Computed values

Compound & Space group & Case & Method & Remark & Result \\
\hline
Be & P63/mmc & +1.6% biaxial strain in the (0001) plane & GGA-PBEsol & doubtful & E(ε) − E(0) 3.330 meV per atom \\
FeCrB2 & I41md, no. 109 & uniaxial [110] strain of +2%, laterally clamped & SevenNet-l3i5 (machine-learned potential) & - & E(ε) − E(0) 4.493 meV per atom; σ (uniaxial, tension positive) 8.388 GPa \\
In2PAs & P-4m2, no. 115 & +3.6% shear, axes [110] and [001] & PET-OMAD-S (machine-learned potential) & - & E(ε) − E(0) 4.139 meV per atom; shear stress τ 1.355 GPa \\
TaTiGe2Si2 & F222, no. 22 & (001) plane strained biaxially by -0.8% & MACE-MPA-0 (machine-learned potential) & - & E(ε) − E(0) 2.150 meV per atom; average in-plane stress (σxx + σyy)/2 (tensile > 0) -2.854 GPa \\
In3GaN4 & P3m1 & -1% biaxial strain in the (0001) plane & CHGNet 0.3.0 (machine-learned potential) & - & E(ε) − E(0) 1.637 meV per atom; average in-plane stress (σxx + σyy)/2 (tensile > 0) -1.707 GPa \\
zinc-blende indium bismuthide & - & (110) plane strained biaxially by -1.6% & optB88-vdW & - & E(ε) − E(0) 3.044 meV per atom; average in-plane stress (σxx + σyy)/2 (tensile > 0) -0.791 GPa \\
Sn2GeSi & Pmm2, no. 25 & (001) plane strained biaxially by +2% & DFT-LDA & - & E(ε) − E(0) 6.089 meV per atom; average in-plane stress (σxx + σyy)/2 (tensile > 0) 1.755 GPa \\
orthorhombic magnesium germanium nitride & - & (100) plane strained biaxially by +1% & DFT-LDA & - & E(ε) − E(0) 2.091 meV per atom; average in-plane stress (σxx + σyy)/2 (tensile > 0) 2.989 GPa \\
SnSi3 & P-4m2, no. 115 & (001) plane strained biaxially by -1.5% & DFT-LDA & - & E(ε) − E(0) 4.603 meV per atom; average in-plane stress (σxx + σyy)/2 (tensile > 0) -2.142 GPa \\
AgMo & P4/mmm, no. 123 & (001) plane strained biaxially by +2.4% & AM05 & doubtful & E(ε) − E(0) 20.40 meV per atom \\
Ga2InPAs2 & P3m1, no. 156 & [11-20] axis strained uniaxially by +3% & DFT-LDA & - & E(ε) − E(0) 6.013 meV per atom; σ (uniaxial, tension positive) 2.748 GPa \\
PtSSe & - & atomically thin sheet, strained +2% along both in-plane axes & GGA-PBEsol & - & E(ε) − E(0) 8.615 meV per atom; average in-plane stress (tensile positive) 1.909 N/m \\
Sc3BSn & Pm-3m, no. 221 & [111] axis strained uniaxially by -1% & PET-OMat-S (machine-learned potential) & - & E(ε) − E(0) 0.941 meV per atom; σ (uniaxial, tension positive) -1.483 GPa \\
IGZO & R3m, no. 160 & uniaxial [11-20] strain of -1.5%, laterally clamped & GGA-PBEsol & - & E(ε) − E(0) 2.264 meV per atom; σ (uniaxial, tension positive) -3.923 GPa \\
TlBiS2 & R-3m & -3.6% uniaxial strain along [11-20] & GGA-PBEsol & - & E(ε) − E(0) 6.242 meV per atom; σ (uniaxial, tension positive) -2.096 GPa \\
C14 Mn2Ti & - & biaxially strained by +2.4% in the (0001) plane, cell otherwise fixed & MACE-MPA-0 (machine-learned potential) & - & E(ε) − E(0) 17.32 meV per atom; average in-plane stress (σxx + σyy)/2 (tensile > 0) 8.713 GPa \\